- HfZrO4 (Pc), Sr on Hf's site next to a vacancy of O, polar orthorhombic phase, Hf and Zr in alternate (001) planes, charge -1, spin 1/2, on the O site with 2 Hf and 1 Zr at a mean 2.11 Å, about C1 symmetry, nucleus: Zr with 6 O at 2.03 to 2.24 Å, with the most spin: r²SCAN on HSE06 geometries (remark: the isotropic part lacks core polarization; in a test radical the isotropic part was over 25% off the all-electron value) ⁹¹Zr anisotropic hyperfine coupling constant b (A∥ = a + 2b) -14.0 MHz
- monoclinic ZrO2 (P21/c), La on Zr's site, charge +2, spin 3/2, about C1 symmetry, nucleus: Zr with 7 O at 2.01 to 2.35 Å, 7.51 Å from the atom with the most spin: HSE06 (remark: a lower, rearranged state exists; the isotropic part lacks core polarization) ⁹¹Zr anisotropic hyperfine coupling constant b (A∥ = a + 2b) -0.44 MHz
- m-hafnium oxide, substitutional zirconium impurity at the hafnium site paired with a substitutional nitrogen impurity at the oxygen site (Zr_Hf–N_O), charge +2, spin 1/2, on the O site with 3 Hf at a mean 2.08 Å, about C1 symmetry, nucleus: Zr with 6 O at 2.04 to 2.28 Å and 1 N at 2.15 Å, part of the defect, 2.15 Å from the atom with the most spin: HSE06 (remark: the isotropic part lacks core polarization) ⁹¹Zr anisotropic hyperfine coupling constant b (A∥ = a + 2b) -1.02 MHz